First-principles data

| Formula | Space group | Case | Method | Remark | Result |
|---|---|---|---|---|---|
| Ni5SnGe | P4/mmm | Sb substituting for Ge, 1 in 4 | r²SCAN+SOC | doubtful: the average over energy may be far from the value at the Fermi level itself, and can even change the other way | density of states within about 0.4 eV of the Fermi energy 0.411 states/eV per atom |
| RuCoAl2 | Cmmm | - | PBEsol | doubtful: it relaxed to a cell whose proportions differ from the given one's by over 8% | volume per atom 12.3 A^3/atom |